Crystal	System	Functional	Remark	Result
(11-20)-oriented 180° wall in LiTaO3 (R3c)	the Y wall, at +3% biaxial strain across the polar axis	HSE06 on r2SCAN+rVV10 geometries	not checked against measurements	theoretical energy band gap (of a single domain, on the supercell's k-mesh) 5.30 eV; theoretical energy band gap (with the walls, on the supercell's k-mesh) 4.98 eV; valence band maximum referenced to the monodomain VBM 0.05 eV; conduction band edge energy referenced to the single-domain conduction band edge -0.27 eV
monolayer GaSe on a polar monolayer of α-In2Se3-type In2Te3	2×2 on √3×√3 cells, rotated by 30°, the polar layer strained to fit, the polar layer's dipole towards GaSe, which lies on its fourfold side	HSE06 on r2SCAN+rVV10 geometries	not checked against measurements	theoretical energy band gap 1.23 eV
t-phase HfO2 (P42/nmc) with 6.25% Mg (cation-site basis) and 3.12% compensating O vacancies (O-site basis)	clamped to the polar phase's (001) plane at -2% biaxial strain, in its own lowest orientation, one quasi-random Hf30Mg2O62 cell	HSE06 on r2SCAN+rVV10 geometries	not checked against measurements; the tetragonal cell is distorted, and is tetragonal only on average	theoretical energy band gap (counting any defect levels) 5.96 eV
antipolar orthorhombic (Pbca) ZrO2 with Y on 12.5% of the cation sites and compensating vacancies on 3.12% of the O sites	clamped to the polar phase's (111) plane at 0% biaxial strain, in its own lowest orientation, one quasi-random Zr28Y4O62 cell	r2SCAN+rVV10	not checked against measurements	theoretical energy band gap (counting any defect levels) 4.14 eV
antipolar Pbca phase of HfO2 with La substituted on 6.25% of the cation sites and 1.56% of the O sites vacant for charge compensation	clamped to the polar phase's (111) plane at +1% biaxial strain, in its own lowest orientation, one quasi-random Hf30La2O63 cell	PBEsol	not checked against measurements	theoretical energy band gap (counting any defect levels) 3.74 eV
antipolar Pbca phase of Hf0.25Zr0.75O2 with Gd substituted on 12.5% of the cation sites and 3.12% of the O sites vacant for charge compensation	stress-free, one quasi-random Zr21Hf7Gd4O62 cell	HSE06 on r2SCAN+rVV10 geometries	not checked against measurements; 4f levels left out	theoretical energy band gap (counting any defect levels) 5.25 eV
Pca21 ZrO2 with N replacing 3.12% of the anions and H replacing 3.12% of the anions	stress-free, Zr32O60N2H2 cell, uniform polarization reversal with oxygen crossing the cation planes, through Pbcm	HSE06 on r2SCAN+rVV10 geometries	-	theoretical energy band gap (at the transition state) 4.89 eV
Er-doped polar orthorhombic HfO2 (Pca2₁) with Er on 6.25% of cation sites and charge-compensating vacancies on 1.56% of O sites	clamped to the polar phase's (001) plane at +2% biaxial strain, in its own lowest orientation, one quasi-random Hf30Er2O63 cell	r2SCAN+rVV10	not checked against measurements; 4f levels left out	theoretical energy band gap (counting any defect levels) 3.86 eV
Li/P co-doped zinc-blende AlN (16.7% Li and 16.7% P, as fractions of cation sites)	stress-free, one quasi-random Al32Li8P8N48 cell	r2SCAN	the same calculation in HSE06 missed its lab check	theoretical energy band gap (counting any defect levels) 1.94 eV
perovskite cell of 8 BaZrO3 units with 1 of its zirconium atoms replaced by silicon	stress-free, space group Cm	r2SCAN+rVV10	not checked against measurements; its symmetry isn't settled	theoretical energy band gap 3.63 eV
Nd-doped polar orthorhombic ZrO2 (Pca2₁) with Nd on 6.25% of cation sites and charge-compensating vacancies on 1.56% of O sites	(111) film at +2% biaxial strain, one quasi-random Zr30Nd2O63 cell, lowest unconstrained path found for polarization reversal in 32 formula units	HSE06 on r2SCAN+rVV10 geometries	the saddle is unconfirmed; 4f levels left out	theoretical energy band gap (at the transition state) 4.88 eV
bilayer of GaSe-type Ga2SSe (S-Ga-Ga-Se from the bottom) on H-MoTe2 in AbA CaaC stacking	sites lettered from the bottom, anions in capitals, strained to a common lattice	rev-vdW-DF2 with spin-orbit coupling	not checked against measurements	theoretical energy band gap 0.83 eV